## MgIn2Ga2 (space group P4/mbm, #127)
PET-MAD-S 1.6 (machine-learned potential) results
arithmetic mean of the Voigt and Reuss shear moduli: 8.41 GPa
polycrystalline Young's modulus (Hill): 23.74 GPa
C11: 64.09 GPa
C12: 42.55 GPa
C13: 31.72 GPa
C33: 62.98 GPa

## IrNi7GeSi7 (space group Pm, #6)
MACE-MPA-0 (machine-learned potential) results
arithmetic mean of the Voigt and Reuss shear moduli: 70.33 GPa
polycrystalline Young's modulus (Hill): 184.3 GPa
Poisson's ratio (Hill): 0.310

## Au3Ag2In4 (space group P3m1)
DFT (PBEsol) results
arithmetic mean of the Voigt and Reuss shear moduli: 11.22 GPa
polycrystalline Young's modulus (Hill): 32.23 GPa
C11: 98.14 GPa
C12: 83.15 GPa
C13: 69.87 GPa
C33: 111.6 GPa

## InGeTe3 (space group P-31m, #162)
rVV10 results
arithmetic mean of the Voigt and Reuss shear moduli: 13.11 GPa
polycrystalline Young's modulus (Hill): 33.85 GPa
C11: 64.13 GPa
C12: 23.33 GPa
C13: 13.95 GPa
C33: 31.43 GPa

## NaLa2TlSe4 (space group P2/m, #10)
DFT (PBEsol) results
arithmetic mean of the Voigt and Reuss shear moduli: 20.11 GPa
polycrystalline Young's modulus (Hill): 51.35 GPa
Poisson's ratio (Hill): 0.277
polycrystalline longitudinal sound velocity: 3.367 km/s
speed of sound (shear waves, polycrystal): 1.870 km/s
ΘD (elastic): 200.4 K

## melilite-type Sr2ZnGe2OS6
SevenNet-0 (machine-learned potential) results
arithmetic mean of the Voigt and Reuss shear moduli: 19.43 GPa
polycrystalline Young's modulus (Hill): 50.26 GPa
C11: 70.30 GPa
C12: 29.96 GPa
C13: 24.64 GPa
C33: 66.75 GPa

## HfTeH2 (space group R3m)
SevenNet-l3i5 (machine-learned potential) results
arithmetic mean of the Voigt and Reuss shear moduli: 30.86 GPa
polycrystalline Young's modulus (Hill): 81.63 GPa
C11: 137.2 GPa
C12: 77.89 GPa
C13: 58.63 GPa
C33: 75.36 GPa

## Co2Ni4Cu3Pt (space group C2, #5)
EAM (force field) results
arithmetic mean of the Voigt and Reuss shear moduli: 70.67 GPa
polycrystalline Young's modulus (Hill): 186.8 GPa
highest Gamma-point phonon wavenumber of the calculated cell: 303.5 1/cm
mixing energy relative to CoNi2Cu2 and CoNi2Pt2 in the Imm2 structure: -18.54 meV per atom
Poisson's ratio (Hill): 0.322
polycrystalline longitudinal sound velocity: 4.987 km/s

## Ti2CrIr (space group P4/mmm, #123)
MACE-MPA-0 (machine-learned potential) results
arithmetic mean of the Voigt and Reuss shear moduli: 74.52 GPa
polycrystalline Young's modulus (Hill): 199.6 GPa
C11: 315.9 GPa
C12: 141.7 GPa
C13: 147.7 GPa
C33: 356.3 GPa

## ZnTeO3 (zinc tellurite) (space group Pnma, #62)
HSE06 hybrid DFT results
arithmetic mean of the Voigt and Reuss shear moduli: 43.09 GPa
polycrystalline Young's modulus (Hill): 106.8 GPa
Poisson's ratio (Hill): 0.239
polycrystalline longitudinal sound velocity: 4.400 km/s
speed of sound (shear waves, polycrystal): 2.576 km/s
ΘD (elastic): 368.2 K

## Sr3As2 (space group P-3m1)
PET-OMat-S (machine-learned potential) results
remark: doubtful: it relaxed to a cell whose proportions differ from the given one's by over 8%
arithmetic mean of the Voigt and Reuss shear moduli: 13.01 GPa
polycrystalline Young's modulus (Hill): 33.69 GPa
C11: 59.13 GPa
C12: 26.84 GPa
C13: 26.32 GPa
C33: 22.52 GPa

## V4C3Si (space group P63/mmc, #194)
SevenNet-l3i5 (machine-learned potential) results
arithmetic mean of the Voigt and Reuss shear moduli: 90.02 GPa
polycrystalline Young's modulus (Hill): 240.7 GPa
C11: 359.1 GPa
C12: 173.4 GPa
C13: 198.8 GPa
C33: 357.3 GPa

## CaZnSbH (space group R-3m, #166)
MACE-MPA-0 (machine-learned potential) results
arithmetic mean of the Voigt and Reuss shear moduli: 30.56 GPa
polycrystalline Young's modulus (Hill): 74.15 GPa
C11: 85.71 GPa
C12: 28.47 GPa
C13: 19.17 GPa
C33: 83.60 GPa

## CoPdNi3 (space group R3m, #160)
EAM (force field) results
arithmetic mean of the Voigt and Reuss shear moduli: 61.14 GPa
polycrystalline Young's modulus (Hill): 162.9 GPa
C11: 267.2 GPa
C12: 121.8 GPa
C13: 99.95 GPa
C33: 277.7 GPa

## HfZr3Sb2P2 (space group P3m1, #156)
PET-OMat-S (machine-learned potential) results
arithmetic mean of the Voigt and Reuss shear moduli: 68.56 GPa
polycrystalline Young's modulus (Hill): 171.7 GPa
C11: 178.6 GPa
C12: 82.20 GPa
C13: 78.53 GPa
C33: 205.7 GPa

## FeCo5Pd2 (space group P3m1)
MACE-MPA-0 (machine-learned potential) results
arithmetic mean of the Voigt and Reuss shear moduli: 64.34 GPa
polycrystalline Young's modulus (Hill): 171.6 GPa
C11: 281.6 GPa
C12: 141.1 GPa
C13: 102.2 GPa
C33: 291.0 GPa

## CsRbBr2F2 (space group Cmcm)
SevenNet-l3i5 (machine-learned potential) results
arithmetic mean of the Voigt and Reuss shear moduli: 6.09 GPa
polycrystalline Young's modulus (Hill): 16.08 GPa
highest Gamma-point phonon wavenumber of the calculated cell: 294.9 1/cm
mixing energy relative to RbBrF and CsBrF in the I4/mmm structure: 5.489 meV per atom
Poisson's ratio (Hill): 0.320
polycrystalline longitudinal sound velocity: 2.480 km/s

## Au5Ag4Zn4 (space group I4/m, #87)
PET-OMat-S (machine-learned potential) results
arithmetic mean of the Voigt and Reuss shear moduli: 21.61 GPa
polycrystalline Young's modulus (Hill): 60.65 GPa
C11: 123.4 GPa
C12: 96.47 GPa
C13: 94.42 GPa
C33: 122.8 GPa

## Ta3TiC2Sn2 (space group P3m1, #156)
PET-OMat-S (machine-learned potential) results
arithmetic mean of the Voigt and Reuss shear moduli: 79.49 GPa
polycrystalline Young's modulus (Hill): 203.9 GPa
C11: 242.2 GPa
C12: 95.22 GPa
C13: 116.7 GPa
C33: 273.0 GPa

## Ti3VRh4 (space group I4/mmm)
MACE-MPA-0 (machine-learned potential) results
arithmetic mean of the Voigt and Reuss shear moduli: 53.84 GPa
polycrystalline Young's modulus (Hill): 147.4 GPa
highest Gamma-point phonon wavenumber of the calculated cell: 267.2 1/cm
Poisson's ratio (Hill): 0.369
polycrystalline longitudinal sound velocity: 5.499 km/s
speed of sound (shear waves, polycrystal): 2.502 km/s

## Zr2ScIr6Co3 (space group C2/m, #12)
PET-OMat-S (machine-learned potential) results
arithmetic mean of the Voigt and Reuss shear moduli: 114.0 GPa
polycrystalline Young's modulus (Hill): 292.5 GPa
highest Gamma-point phonon wavenumber of the calculated cell: 282.5 1/cm
Poisson's ratio (Hill): 0.283
polycrystalline longitudinal sound velocity: 5.071 km/s
speed of sound (shear waves, polycrystal): 2.791 km/s

## Cs4MgAs2 (space group R-3m, #166)
DFT (PBEsol) results
arithmetic mean of the Voigt and Reuss shear moduli: 5.06 GPa
polycrystalline Young's modulus (Hill): 13.31 GPa
C11: 20.56 GPa
C12: 8.18 GPa
C13: 5.87 GPa
C33: 27.49 GPa

## Cs2TeCl4Br2 (space group I4/mmm)
PET-OMAD-S (machine-learned potential) results
arithmetic mean of the Voigt and Reuss shear moduli: 5.79 GPa
polycrystalline Young's modulus (Hill): 14.56 GPa
C11: 18.77 GPa
C12: 4.72 GPa
C13: 7.09 GPa
C33: 15.12 GPa

## HfTi3Ta4Si4 (space group Amm2)
PET-OMAD-S (machine-learned potential) results
arithmetic mean of the Voigt and Reuss shear moduli: 46.72 GPa
polycrystalline Young's modulus (Hill): 127.5 GPa
highest Gamma-point phonon wavenumber of the calculated cell: 396.1 1/cm
mixing energy relative to TiTaSi and HfTaSi in the I4/mmm structure: 8.123 meV per atom
Poisson's ratio (Hill): 0.364
polycrystalline longitudinal sound velocity: 4.757 km/s